Computed values

Pt3NiSi4 (Pm) | LDA | formation energy from the elements -0.68 eV/atom